Simulation summary

According to r2SCAN ΔSCF on r2SCAN+rVV10 geometries, a surface Hf atom (bonded to 4 O, and to C of the adsorbate; 0.8 Å below the adsorbate-free surface's top heavy atom) beside reacted AlMe3 (split into C2H6Al (on Hf and O) and CH3 (on Hf)) on bare (001) surface of monoclinic HfO2 (θ = 0.95 nm⁻²) (remark: its lab check passed, but had no case like this; the surface is metastable, as it has a lower form; its calibration, in a metal, may not carry over; other products may be lower; less sure for a transition metal in a compound) has a core-level Hf 4f7/2 binding energy (from the vacuum level of the adsorbate-free surface, calibrated to one measured line) of 21.75 eV.